DFT results

We ran PBE0 on Ca<sub>2</sub>TeSe [P4/mmm, No. 123] (remark: doubtful: it includes the strain energy of another functional's geometry) and found that its mixing enthalpy with respect to Fm-3m CaSe and Fm-3m CaTe is 46.69 meV/atom.